{"formula": "low-density amorphous structure of InGaZnO4 at 4.75 grams per cubic centimetre", "case": "In atom (neighbours O at 2.06, 2.07 and 2.07 Å; nearest metal Ga at 3.05 Å; 1.63 Å from the defect) with the most spin in its sphere at an O vacancy (charge +1; the missing O was bonded to 2 In and 1 Ga; nearest metals In at 1.6 Å, Ga at 1.9 Å, Zn at 2.5 Å, In at 2.8 Å and Ga at 3.0 Å)", "xc": "DFT-r2SCAN", "remark": "a learned potential made the glass; this form is never the stable one in HSE06", "atomic s spin population ρs in the PAW sphere [electrons]": 0.063, "p spin population ρp inside the atom's PAW sphere [electrons]": 0.079, "l = 2 spin population in the atom's PAW augmentation sphere [electrons]": 0.011}
{"formula": "hydroxylated (0001) surface of α-quartz SiO2 with 9.7 geminal Si-OH groups per nm²", "case": "etch step (*O)2SiCl2 + HF(g) → (*O)SiCl2F + *OH (HF breaking the Si-O back bond), 1.44 nm² surface cell", "xc": "HSE06-D3(BJ)//r²SCAN+rVV10 with a ωB97M-V cluster correction", "remark": "not checked against measurements", "reactant adsorption energy (negative if bound) [eV]": -0.44, "energy change on forming the product from the separated reactants [eV]": 0.11}